Computed values

MgPb3Se6Sn2 (space group P3m1), [11-20]–[1-100] shear strain: +5.4% by rSCAN (remark: doubtful: the gap is so narrow that the bands may be crossed or inverted) → calculated lowest direct bandgap 0.356 eV
AsIn6NP4 (space group R3), (0001) in-plane biaxial strain of +1% by r²SCAN → lattice strain perpendicular to the (0001) planes -0.559 %
Na2HgBrCl3 (space group Amm2) by r²SCAN → V/N 26.0 Å³/atom
Rb2LuGaCl6 (space group R-3) by optB88-vdW → formation enthalpy -2.17 eV/atom